First-principles data

DFT-r2SCAN run on Ca3Ag4Zn2 in C2/m finished: main component Vzz of the EFG tensor at Zn = 3.52 ×10²¹ V/m², electric field gradient asymmetry η at the zinc nucleus = 0.10, absolute value of the nuclear quadrupole coupling constant of zinc = 10.4 MHz, maximum zinc nuclear quadrupole resonance (NQR) frequency = 3.11 MHz